Computed values

r2SCAN+D3(BJ)-ATM run on InAl3PAs3 (Pmm2), -3% uniaxial strain along [010], other dimensions held finished: total (electronic + ionic) dielectric constant = 10.7
PBEsol run on NaInO2 (R-3m) finished: total (electronic + ionic) dielectric constant = 10.7